{"compound": "CoPtSi₂", "space_group": "P2₁", "system": "(001) plane strained biaxially by -1%", "method": "GGA-PBE", "density of states within about 0.2 eV of the Fermi level [states/eV per atom]": 0.396, "energy relative to the unstrained cell [meV/atom]": 0.922, "mean in-plane stress, positive in tension [GPa]": -1.237}
{"compound": "Ru₂IrCo", "space_group": "P3m1", "system": "(0001) plane strained biaxially by -1%", "method": "r²SCAN", "calculated band gap [eV]": 0.00}
{"compound": "In₂GaAlN₄", "space_group": "Cm", "system": "(001) plane strained biaxially by +1.6%", "method": "GGA-PBEsol", "mean electron mass [electron masses]": 0.10}
{"compound": "K2TaNbO6", "space_group": "Fm-3m", "method": "GGA-PBE", "remark": "without LO-TO splitting", "top optical phonon [cm⁻¹]": 866}
{"compound": "Mg4LaCo", "space_group": "P-62m", "method": "GGA-PBE", "energy of formation [eV per atom]": -0.03}
{"compound": "MnCo₃", "space_group": "R3̄m", "method": "MEAM (force field)", "bulk modulus [GPa]": 190}
{"compound": "Li₂CdSnS₄", "space_group": "Pmn2₁", "system": "(010) plane strained biaxially by +3%", "method": "GGA-PBE", "hole mass (harmonic mean over directions) [m_e]": 0.662, "energy relative to the unstrained cell [meV/atom]": 8.442, "mean in-plane stress, positive in tension [GPa]": 1.979}
{"compound": "Mg₂HgS₂Se", "space_group": "Cm", "system": "in the Cd₂HgS₂Se lattice", "method": "DFT-LDA", "calculated smallest direct gap [eV]": 1.313}
{"compound": "HfNbO4", "space_group": "Cmmm", "method": "MACE-MPA-0 (machine-learned potential)", "bulk modulus [GPa]": 210}
{"compound": "Fe₂Pt₃Ni₃", "space_group": "P4mm", "system": "(001) in-plane biaxial strain of +1.5%, no out-of-plane cell relaxation", "method": "GGA-PBEsol", "density of states within about 0.2 eV of the Fermi level [states/eV per atom]": 0.923, "spin polarisation near the Fermi level [%]": -55.15, "largest spin moment on one atom [μB]": 3.076, "energy relative to the unstrained cell [meV/atom]": 8.761, "mean in-plane stress, positive in tension [GPa]": 7.370}
{"compound": "HfNb₂N₃", "space_group": "P3̄m1", "method": "rSCAN", "density of states within about 0.2 eV of the Fermi level [states/eV per atom]": 0.407}
{"compound": "CuCrC₂O₆", "space_group": "R3̄", "method": "r²SCAN", "largest spin moment on one atom [μB]": 3.010}
{"compound": "CoAgAl2", "space_group": "P4/mmm", "system": "-1.2% biaxial strain in the (001) plane", "method": "DFT-LDA", "density of states within about 0.2 eV of the Fermi level [states/eV per atom]": 0.554, "mean Fermi velocity [10⁵ m/s]": 4.308, "largest spin moment on one atom [μB]": 0.000, "energy relative to the unstrained cell [meV/atom]": 1.464, "mean in-plane stress, positive in tension [GPa]": -1.527}
{"compound": "Fe2AsSb", "space_group": "Amm2", "method": "GGA-PBE", "net moment [μB per atom]": 0.52}
{"compound": "beta-cuprous chloride", "system": "(0001) in-plane biaxial strain of +1%, no out-of-plane cell relaxation", "method": "TPSS", "calculated band gap [eV]": 0.71, "measured": "unstrained CuCl (sphalerite, F-43m): band gap = 3.4 eV (4.2 K, direct)"}
{"compound": "Hf₆AlBSb", "space_group": "P6̄", "system": "in the Ti₆AlBSb lattice", "method": "r²SCAN", "density of states within about 0.2 eV of the Fermi level [states/eV per atom]": 0.464}
{"compound": "Cu₆AlGa", "space_group": "Pmm2", "method": "GGA-PBEsol", "energy of formation [eV per atom]": -0.16}
{"compound": "BaSrZrNbO₆", "space_group": "P4mm", "system": "(100) plane strained biaxially by -2.4%", "method": "PET-OMAD-S (machine-learned potential)", "volume [Å³ per atom]": 13.3}
{"compound": "rutile germania", "system": "(001) plane strained biaxially by +0.8%", "method": "GGA-PBE", "strain normal to the (001) plane [%]": -0.468}
{"compound": "LiAuTe", "space_group": "Fddd", "system": "under uniaxial strain of +3% in the [010] direction", "method": "PET-OMAD-S (machine-learned potential)", "volume [Å³ per atom]": 25.6}
{"compound": "Ti3PtPd2Ge3", "space_group": "Amm2", "method": "GGA-PBE", "volume [Å³ per atom]": 15.9}
{"compound": "HfZr₂TiO₈", "space_group": "Pm", "method": "GGA-PBEsol", "lattice constant a [Å]": 5.335, "lattice constant b [Å]": 3.408, "lattice constant c [Å]": 7.579, "density [g/cm³]": 6.679, "mean distance to the nearest neighbour [Å]": 2.021, "β of the conventional cell [°]": 104.4}
{"compound": "LiTlCl₃", "space_group": "Fm3̄m", "method": "r²SCAN", "density [g/cm³]": 3.145, "mean distance to the nearest neighbour [Å]": 2.889, "lattice constant a [Å]": 11.03, "mean distance from the Li site to its 12 nearest neighbours [Å]": 3.903}
{"compound": "WMoIrO₉", "space_group": "P4mm", "method": "GGA-PBE", "calculated band gap [eV]": 0.00}